Calculated properties

| compound | space group | case | functional | remark | result |
|---|---|---|---|---|---|
| F-substituted 4H-SiC(0001):OH (initially one OH per top-layer Si, 1.0 OH nm⁻² replaced) | - | cell area 0.98 nm² | r2SCAN+rVV10 | on the hexagonally stacked one of this polytype's two terraces; the starting surface has a lower form; this method missed its lab check on level shifts | change in the vacuum level from the unmodified surface, with potentials aligned deep in the slab 0.11 eV |
| gas-phase reaction ScCp3 → ScCp2 + Cp | - | - | a collision-limit estimate on PBE0-D3(BJ) with Lindemann falloff | not checked against measurements | log₁₀ k_ub (s⁻¹), upper bound at T = 300 °C and p(N2) = 100 Pa -4.4 |
| gallium zinc oxide (amorphous, 2 Ga per 1 Zn) | - | O atom (bonded to 3 Ga; 2.93 Å from the defect) at interstitial H (charge -1; as H on metal; nearest metals Ga at 1.6 Å, Zn at 1.8 Å, Ga at 2.9 Å, Ga at 3.2 Å and Zn at 3.2 Å) | LAK on r2SCAN geometries | such values missed their lab check; a learned potential made the glass; usually not the lowest form at this charge; includes a lasting rearrangement of the glass | C_Q(¹⁷O) 4.76 MHz |
| low-density amorphous InGaZnO4 (5.53 g/cm³) | - | O atom (bonded to 2 Ga and 1 Zn; 3.45 Å from the defect) at interstitial H (charge +1; as a hydroxyl; nearest metals Zn at 2.5 Å, Ga at 2.5 Å, Zn at 2.5 Å, Ga at 2.7 Å and Zn at 3.0 Å) | LAK on r2SCAN geometries | such values missed their lab check; a learned potential made the glass | C_Q(¹⁷O) 4.91 MHz |
| CH3C(C)O* + O* → CH2C(C)O* + OH* on Mo(110) | - | - | optB88-vdW//rev-vdW-DF2 | not checked against measurements | reaction energy at infinite separation of the adsorbed species 0.91 eV |
| SiO2 (amorphous, 4.1 surface OH per nm²) | - | Ti atom (bonded to 4 F, and to 2 O of the surface) of intact adsorbed TiF4, at a coverage of 0.69/nm² | r2SCAN ΔSCF on r2SCAN+rVV10 geometries | its lab check passed, but had no case like this; one small patch, and a learned potential made the glass; the surface is metastable, as it has a lower form; its calibration, in a metal, may not carry over; less sure, as electrons probably drifted into a level that the hole pulls down; less sure for a transition metal in a compound | binding energy E_b of the titanium 2p3/2 level with respect to the vacuum level of the surface without adsorbates (calibrated to one measured line) 465.51 eV |
| the Σ27 (552)[1-10] symmetric tilt grain boundary in fcc Al | - | - | r2SCAN meta-GGA | not checked against measurements | separation work with plain, relaxed crystal surfaces as the final state 1.52 J/m²; ideal brittle fracture energy of the perfect lattice on the GB planes 2.16 J/m² |
| B1 ZrN | - | r²SCAN geometry | r2SCAN + Boltzmann transport with a constant mean free path | this method missed its lab check | initial slope dρ_H/dB of the ordinary Hall resistivity at 295 K (negative if electron-like) -1.24 ×10⁻¹⁰ m³/C |
| gas-phase ion-pair formation e⁻ + Si(NMe2)(OEt) → Si(NMe2)⁺ + OEt⁻ + e⁻ | - | - | CCSD(T)//ωB97X-D3(BJ) | not checked against measurements | thermodynamic energy threshold E_thr at 0 K 9.37 eV |
| substitutional As on the Si site 0.6 Å below the Ni-terminated δ-Ni2Si(100) surface | - | shortest axis b, longest axis c, arsenic relaxes out of the lattice site | rev-vdW-DF2 | this method missed its lab check on pure metals; the clean slab may be magnetic | As-on-Si defect formation energy E_f (chemical potentials: gas-phase AsH3 − 3/2 H2 for As, elemental solid for Si) -1.02 eV |
| S substituting for Si at the coincidence interface of tetragonal WSi2(110) with Ta-terminated WC-type TaN(0001) | - | one solute atom per 0.71 nm², matched at 4:9 surface cells, rotated by 0.2°, TaN strained by 3.1% and 2.3% | r2SCAN meta-GGA | not checked against measurements; an idealized interface, with no sites tried inside the TaN; the host has moments that may be an artifact; the conductor would break within itself first | energy of segregation to the TaN free surface created by fracture, from a substitutional site in bulk WSi2 (negative if exothermic) -5.14 eV |
| zinc- and hafnium-codoped wurtzite Al0.67Sc0.33N, with 8.33% and 8.33% of cation sites occupied, respectively | - | relaxed lattice parameters and positions (zero stress), one Al24Sc16Hf4Zn4N48 SQS, no configurational averaging | HSE06 hybrid DFT | this method missed its lab check | calculated electronic band gap (counting any defect levels) 3.42 eV |
| amorphous multicomponent oxide with In, Ga and Zn cations in a mole ratio of 10:1:1 | - | O atom (neighbours Ga at 1.88 Å (which has 4 O), In at 2.14 Å (5 O), In at 2.40 Å (6 O)), quenched sample no. 4, free of defects, convolved with a 1 eV broadening function, energies calibrated on the observed peak of ZnO | LAK with a full core hole on r2SCAN geometries | such values missed their lab check; a learned potential made the glass | X-ray absorption onset E_onset at the O K edge (0.25 Mb criterion) 531.41 eV; absorption-weighted mean photon energy ⟨E⟩ at the O K edge from 528 to 548 eV 538.17 eV; X-ray energy at which the O K-edge absorption has its only peak 533.8 eV |
| Ge–Ge scission by HF in aqueous media (germanium modeled as the GeH(GeH3)F–GeH3 cluster) | - | 3 additional explicit water molecules, 1 M etchant, associative mechanism | PBE0-D3(BJ)/SMD//B3LYP-D4 | this method missed its lab check; in ωB97M-V/SMD it lies below a neighboring minimum, so is no barrier from that side | G(TS1) − ΣG(isolated reactants) at 25 °C (Ge–F bond formation and 2 H transfers) 42.0 kJ mol⁻¹; relative Gibbs energy of TS2 (Ge-Ge cleavage, 25 °C, separated reactants = 0) 145.8 kJ mol⁻¹; Gibbs energy ΔG of transition state 3 (involving 2 hydrogen transfers) at 25 °C referenced to the reactants at infinite separation 141.2 kJ mol⁻¹ |
| gas-phase dissociative ionization e⁻ + SiMe(OMe) → Si(OMe) + CH3⁺ + 2 e⁻ | - | - | r2SCAN-D4//ωB97X-D3(BJ) | not checked against measurements | thermodynamic energy threshold E_thr at 0 K 13.07 eV |
| pristine Ru(0001) | - | reaction [C2F3O2]* + HfCp(NMe2)3 → NMe2* + [C2F3O2]Hf(C5H5)(NMe2)2* (HfCp(NMe2)3 = (cyclopentadienyl)tris(dimethylamido)hafnium) at a full inhibitor layer of CF3COOH (bound by CF3COOH → C2O2F3* + ½ H2; 6.3 per nm²), supercell area 1.57 nm², p_gas = 10 Pa | transition-state theory on rev-vdW-DF2//r2SCAN+rVV10 | not checked against measurements; a surface atom is drawn up, over an unknown barrier; from a constrained structure, not a true saddle; its electronic state is in doubt; the adsorbed precursor is ionized, so this holds only at about one per cell; the final products' energy is unknown; with estimated vibrations | log10(net TOF / s⁻¹) at 150 °C, without competing reactions -101.0; log10(net TOF / s⁻¹) at 250 °C, without competing reactions -83.0; log10(net TOF / s⁻¹) at 350 °C, without competing reactions -70.8 |
| added Rh atom in a-Si3N4 | - | 0 charge state, average over supercells | r2SCAN+rVV10 on r2SCAN geometries | not checked against measurements; a learned potential made the glass; the guest binds to a flaw of the glass in some cells; a lower path may be missing | diffusion barrier for 10 Å of travel starting at the global-minimum site 3.05 eV |
| β-Si3N4(0001) with surface densities of 6.0 NH2/nm² and 6.0 NH/nm² | - | etch step (*N)2(*NH)Si(NH2) + HF(g) + NH3(g) → (*N)2(*NH)SiF + NH3(g) + NH3(g) (HF replacing NH2, with NH3 as the proton's relay), cell area 1.50 nm² | r2SCAN+rVV10 | - | length of the Si–F bond formed in the reaction, in the product geometry 1.61 Å |
| oxygen interstitial (O_i) in amorphous In-Zn oxide with In:Zn = 1:5 | - | at a site where it rests at charge 0 as a peroxide ion, with O bonded to In at 2.19 Å, Zn at 2.32 Å, and O bonded to Zn at 1.99 Å, Zn at 2.02 Å, In at 2.34 Å | HISS | a learned potential made the glass; not checked against measurements, and a related check on crystals missed; a single hole may be bound too weakly; one site in one model; includes a lasting rearrangement of the glass | (0/-1) acceptor level below the conduction band 1.54 eV; acceptor ionization energy (0/-1) 1.39 eV |
| Ga-doped SiGe (F-43m, 2.2×10²⁰ cm⁻³, 0.926% of Ge sites substituted) | - | ordered alloy phase, periodic dopants in the neutral charge state, undoped r2SCAN lattice vectors, spin-orbit effects omitted | TASK on r2SCAN geometries | not checked against measurements | hole Fermi energy E_v − E_F of the undoped host at equal hole density in the rigid-band approximation 0.153 eV; rigid-band density of states at the Fermi level of the undoped host at the same hole concentration 2.2e+21 per eV per cm³ |
| Pd at the Cu/TiN coincidence phase boundary with (111) planes facing each other and Ti-terminated TiN | - | A = 0.66 nm² per solute, coincidence lattice of 4:3 surface meshes, azimuthal rotation 30°, TiN strained by -2.4% and -2.4% | DFT (PBEsol) | the same calculation in r2SCAN missed its lab check; an idealized interface, with no sites tried inside the TiN; the conductor would break within itself first | change in ideal work of separation per segregant atom, Rice-Wang thermodynamic model, segregant on the Cu fracture surface (negative if embrittling) 0.13 eV |
| zinc-blende GeSi | - | Ga(Si), ordered cell, defect charge -1, defect density 1e20 cm⁻³, relaxation time approximation at 300 K, scattering by free carriers not included | r2SCAN + T-matrix and Boltzmann transport | this method missed its lab check on dopants that give free carriers; the real, disordered material conducts heat much less well | phonon frequency at 50% thermal conductivity accumulation 1.7 THz; phonon mean free path (MFP) at which cumulative κ reaches 50% of the total 910 nm |
| HfZrO4 | Pc | F(O), polar orthorhombic phase, Hf and Zr in alternate (001) planes, charge 0, spin 1/2, on the O site with 1 Hf and 2 Zr at a mean 2.11 Å, about C1 symmetry, nucleus: Zr with 7 O at 2.07 to 2.22 Å, 3.33 Å from the atom with the most spin | PBEsol on HSE06 geometries | hardly checked against measurements for such a metal; much of the isotropic part may be the PAW potential's error; the isotropic part is numerically unsure by about 3 MHz; the orbital term is left out, and may be large; the isotropic part lacks core polarization | a_iso(⁹¹Zr) 19.2 MHz |
| bond scission of adsorbed Al(CH3)F that gives Al(CH3)* and F* on tungsten (110) | - | - | r2SCAN+rVV10//rev-vdW-DF2 | the same calculation in rev-vdW-DF2 missed its lab check | E_a from the adsorbed reactant 0.48 eV |